Computed values

Task: estimate the DFT (PBE) result for a 2D sheet of MoWTe4 (uniaxial strain εxx = +3%, x ∥ shortest lattice vector) (remark: doubtful: the k-points may have missed a band edge, or a crossing of bands).
Answer: ionization potential 4.84 eV

Q: What does r2SCAN meta-GGA give for a 2D sheet of CuF2 (at the lattice parameters of AgF2)?
A: The ionization potential is 7.87 eV.

Task: estimate the r²SCAN+D3(BJ) result for a 2D sheet of GaSe.
Answer: ionization potential 6.08 eV

Q: What does DFT (PBEsol) give for a 2D sheet of Mo4S6TeSe (in-plane strain: +3%, biaxial) (remark: doubtful)?
A: The ionization potential is 5.89 eV.

Q: What does r2SCAN meta-GGA give for a sheet of SnCdSe2 (+0.75% uniaxial strain along a shortest lattice vector) (remark: doubtful)?
A: The ionization potential is 5.70 eV.

Task: estimate the DFT-LDA result for a 2D sheet of ZrHf4S10 (+1% in-plane uniaxial strain perpendicular to the shortest lattice vector).
Answer: ionization potential 6.43 eV

Q: What does optB88-vdW give for a 2D sheet of Zr2HfSe6?
A: The ionization potential is 5.97 eV.

Task: estimate the PW91 result for a 2D sheet of AlOCl.
Answer: ionization potential 7.93 eV

Q: What does DFT (PBEsol) give for a 2D sheet of InS?
A: The ionization potential is 6.34 eV.

Task: estimate the DFT (PBEsol) result for a 2D sheet of Bi2PbTe4.
Answer: ionization potential 5.40 eV

Q: What does r2SCAN meta-GGA give for a sheet of As2O3?
A: The ionization potential is 6.47 eV.

Q: What does r2SCAN meta-GGA give for a 2D sheet of Bi2S3 (in-plane strain: +1%, biaxial)?
A: The ionization potential is 6.16 eV.

Task: estimate the DFT (PBEsol) result for a 2D sheet of PtHfSe4.
Answer: ionization potential 5.07 eV

Task: estimate the HSE06+D3(BJ) result for a 2D sheet of As2Se3.
Answer: ionization potential 5.40 eV

Task: estimate the DFT (PBE) result for a 2D sheet of As2Te3 (uniaxial strain εxx = +0.75%, x ∥ shortest lattice vector).
Answer: ionization potential 4.66 eV

Q: What does r2SCAN meta-GGA give for a 2D sheet of PbSe (at the lattice parameters of SnSe)?
A: The ionization potential is 4.21 eV.

Task: estimate the DFT (PBEsol) result for a 2D sheet of GaTe.
Answer: ionization potential 5.34 eV

Task: estimate the MS2 result for a 2D sheet of NiH2O2.
Answer: ionization potential 2.61 eV

Task: estimate the DFT (PBE) result for a sheet of WMoO6 (+0.75% biaxial strain in its plane) (remark: doubtful).
Answer: ionization potential 8.18 eV

Q: What does DFT (PBE) give for a 2D sheet of Ge2NBr?
A: The ionization potential is 4.85 eV.

Q: What does HSE06+D3(BJ) give for a 2D sheet of GeSnI4?
A: The ionization potential is 6.31 eV.

Q: What does DFT-LDA give for a sheet of VReS4 (+4.5% uniaxial strain along a shortest lattice vector)?
A: The ionization potential is 5.86 eV.

Task: estimate the DFT (PBE) result for a sheet of VSe2 (on the lattice of NbSe2).
Answer: ionization potential 5.62 eV

Task: estimate the DFT (PBE) result for a 2D sheet of MoW2S5Se (uniaxial strain εxx = +1%, x ∥ shortest lattice vector) (remark: doubtful).
Answer: ionization potential 5.80 eV

Q: What does rev-vdW-DF2 give for a sheet of Sn2SSe3 (remark: doubtful)?
A: The ionization potential is 6.24 eV.

Q: What does DFT (PBEsol) give for a sheet of In8Te2Se5S (-3% uniaxial strain in its plane, at right angles to a shortest lattice vector)?
A: The ionization potential is 5.88 eV.

Q: What does PW91 give for a 2D sheet of MoW3O8?
A: The ionization potential is 6.49 eV.

Q: What does r2SCAN meta-GGA give for a 2D sheet of InBi2SbSe6 (remark: doubtful)?
A: The ionization potential is 5.71 eV.

Q: What does DFT (PBE) give for a 2D sheet of GeBi2Te4 (uniaxially strained by +2% along a shortest lattice vector, transverse dimensions unchanged) (remark: doubtful)?
A: The ionization potential is 4.66 eV.

Q: What does DFT (PBEsol) give for a sheet of PbSnO2 (+0.75% uniaxial strain along a shortest lattice vector) (remark: doubtful)?
A: The ionization potential is 5.75 eV.

Task: estimate the DFT (PBEsol) result for a 2D sheet of Bi2MnTe4.
Answer: ionization potential 4.71 eV

Task: estimate the revTPSS result for a 2D sheet of Cd2SSe (remark: doubtful).
Answer: ionization potential 5.05 eV